According to PET-OMAD-S (machine-learned potential), Ta3CP2 (R32) has a K$_0$ of 230 GPa.